Simulation summary

compound; space group; method; enthalpy of formation [eV atom⁻¹]
Cs2LiAmBr6; Fm-3m; r²SCAN+rVV10; -1.96
BiP2O7; P2_1/c; r2SCAN; -1.93